First-principles data

scheelite-type SrMoO4 (I4_1/a) | GLLB-SC | calculated GLLB-SC direct–fundamental gap difference 0.00 eV
Ba3FeN3 (P6_3/m), neutral N vacancy, nitrogen-rich environment | r2SCAN | formation enthalpy 2.50 eV
Hg2TeS (R3m) | r2SCAN+rVV10 | calculated band gap E_g 0.00 eV
Y4BiS2 (Cmcm) | r2SCAN+rVV10 | crystal density 5.97 g/cm3 | E_compound − E_competing phases 4 meV atom⁻¹ | cohesive energy of the solid 5.38 eV atom⁻¹ | DOS(E_F) 0.31 per eV per atom